Computed values

Ge (space group Fd-3m), in shear on (110) along [1-10], other stresses relaxed; RPBE (remark: the same calculation in r2SCAN missed its lab check); τ_ideal (true shear stress, first peak) 5.62 GPa
GaAs (space group No. 216), shear plane (110), shear direction [1-10], remaining stresses zero; DFT-r2SCAN (remark: this method missed its lab check; another distortion may set in much earlier); τ_ideal (true shear stress, first peak) 7.45 GPa; τ_ideal/G 0.225
LiNbO3 (space group No. 161), LiNbO3-type, (01-12)[01-1-1] shear, other stress components relaxed; RPBE (remark: the same calculation in r2SCAN missed its lab check; the functionals may not fail in the same way); τ_ideal (true shear stress, first peak) 4.64 GPa
WSi2 (space group I4/mmm), C11b structure, in shear on (011) along [100], other stresses relaxed; DFT-r2SCAN (remark: this method missed its lab check; in r2SCAN an instability sets in before the peak); τ_ideal (true shear stress, first peak) 28.5 GPa; τ_ideal/G 0.130
AlN (space group P63mc), ordered alloy with B on 1 of 8 Al sites, wurtzite structure, neutral Al7BN8 cell of symmetry P3m1, in shear on (10-10) along [-12-10], other stresses relaxed; DFT-r2SCAN (remark: not checked against measurements; the functionals may not fail in the same way; earlier instabilities weren't tested; the crystal gives way abruptly); τ_ideal (true shear stress, first peak) 15.1 GPa; engineering shear strain γ at the ideal shear strength 12.6 %
AlAs (space group No. 216), shear plane (111), shear direction [11-2], remaining stresses zero; RPBE (remark: the same calculation in r2SCAN missed its lab check; another distortion may set in much earlier); τ_ideal (true shear stress, first peak) 5.59 GPa
TaN (space group No. 187), WC-type, (10-10)[-12-10] shear, other stress components relaxed; DFT-PBEsol (remark: the same calculation in r2SCAN missed its lab check); τ_ideal (true shear stress, first peak) 43.0 GPa
Si (space group No. 227), ordered alloy formed by replacing 1 out of every 16 Si atoms with Ge, F-43m Si15Ge cell, zero net charge, (111)[11-2] shear deformation with all other strains free to relax; HSE06 on r2SCAN geometries (remark: not checked against measurements; a rough estimate, from a coarse k-mesh; earlier instabilities weren't tested); theoretical strength in shear τth (estimated at the strain of the r²SCAN stress peak) 9.64 GPa
C (space group No. 227), shear plane (111), shear direction [11-2], constant isotropic confining pressure 8 GPa, all other stresses relaxed, stress and strain zeroed after pressurization; DFT-r2SCAN (remark: not checked against measurements); τ_ideal (true shear stress, first peak) 101.2 GPa; engineering shear strain γ at the ideal shear strength 33.2 %
BaTiO3 (space group No. 99), tetragonal perovskite structure, in shear on (001) along [010], other stresses relaxed; DFT-r2SCAN (remark: this method missed its lab check; in r2SCAN the structure is unstable, or nearly so, even before it's strained; earlier instabilities weren't tested); τ_ideal (true shear stress, first peak) 9.96 GPa
BN (space group F-43m), in shear on (111) along [-1-12], other stresses relaxed; RPBE (remark: the same calculation in r2SCAN missed its lab check); τ_ideal (true shear stress, first peak) 83.8 GPa
Cu (space group No. 225), shear plane (110), shear direction [001], remaining stresses zero; DFT-r2SCAN (remark: this method missed its lab check; in r2SCAN an instability sets in before the peak); τ_ideal (true shear stress, first peak) 16.4 GPa; τ_ideal/G 0.178
CdTe (space group F-43m), in shear on (111) along [11-2], other stresses relaxed; RPBE (remark: the same calculation in r2SCAN missed its lab check; another distortion may set in much earlier); τ_ideal (true shear stress, first peak) 2.33 GPa
NiAl (space group No. 221), shear plane (112), shear direction [-1-11], remaining stresses zero; DFT-r2SCAN (remark: this method missed its lab check); τ_ideal (true shear stress, first peak) 8.38 GPa; τ_ideal/G 0.153
Ta (space group No. 229), shear plane (112), shear direction [11-1], remaining stresses zero; DFT-PBEsol (remark: the same calculation in r2SCAN missed its lab check; the functionals may not fail in the same way); τ_ideal (true shear stress, first peak) 14.8 GPa
Si3N4 (space group No. 176), β-Si3N4 structure, (01-10)[0001] shear, other stress components relaxed; DFT-PBEsol (remark: the same calculation in r2SCAN missed its lab check); τ_ideal (true shear stress, first peak) 17.8 GPa